{"formula": "LaAgOS", "sg": "P4/nmm", "case": "(101) surface, ending in S over AgO, from the bulk band edges", "xc": "DFT (r2SCAN)", "ionization potential [eV]": 5.4}